DFT results

Crystal & Space group & Case & Theory & Remark & E_form [eV] \\
\hline
MgC₄H₄O₄ & C2, monoclinic & neutral native H interstitial, 26-atom cell, μi = μi(pure element) & PBE & doubtful: it includes the strain energy of another functional's geometry & 2.33 \\
ZnSiN₂ & P3m1, trigonal & neutral missing Si atom, 36-atom cell, μi = μi(pure element) & PBE+D3(BJ) & doubtful: it includes the strain energy of another functional's geometry & 5.16 \\
rock-salt HfC & Fm-3m & neutral C vacancy, 32-atom cell, Hf-rich & r2SCAN & - & -0.63 \\
CsCl-type MgAu & - & neutral Au antisite on the Mg site, 32-site supercell, μ_Mg at the Mg-rich limit & r2SCAN & doubtful: it includes the strain energy of another functional's geometry & 2.27 \\